DFT results

Calculations on the surface step Mo(C2H5)Cl4* + H* → MoCl4* + C2H6* on the (110) face of molybdenum with harmonic transition-state theory on RPBE//rev-vdW-DF2 (remark: only an estimate, as no saddle converged; a reactant or product has no intact minimum; further bonds break past the saddle) yield a log₁₀(k_−1/s⁻¹), reverse step, per site with θ = 1 for each reacting adsorbate, T = 300 °C of -7.8.